DFT results

With LDA, we obtain for MgZnSbI (space group P3m1) a mean atomic volume of 32.1 Å3/atom.